Formula  Space group  System  Functional  Theoretical band gap Eg [eV]
Ba1 F1 Rb1 Te1  P4/nmm, #129  -  LMBJ  3.1
Bi1 Ca2 Ga1 S5  Cmc21, #36  pressurized to 6 GPa  PBE0-1/3  3.6